[DFT-PBEsol] CoP (space group Pnma), (001) surface, 5.5 Å film: surface energy per unit area = 1.9 J m-2
[DFT-PBE] SnGeSe2 (space group R3m), (11-20) surface, 6.2 Å film: surface energy per unit area = 0.3 J m-2
[AM05] CrB-type BaPb(001) surface, d_slab = 12.0 Å: surface energy per unit area = 0.6 J m-2
[DFT-PBE] MoPt2-type VNi₂(010) surface, d_slab = 8.8 Å (remark: doubtful: it includes the strain energy of another functional's geometry): surface energy per unit area = 2.9 J m-2